Calculated properties

r2SCAN+D3(BJ) gives BiSbS$_{3}$ (Pmn2$_{1}$, no. 31) (on the lattice of BiSbSe3) a frequency of the lowest Γ-point optical mode (negative values denote imaginary frequencies) of -36.14 cm⁻¹.

r2SCAN+D3(BJ) predicts that HfZrTiS₆ (No. 156) (under uniaxial strain of +1.5% in the [112̄0] direction, other dimensions fixed) has a frequency of the lowest Γ-point optical mode (negative values denote imaginary frequencies) of 18.55 cm⁻¹.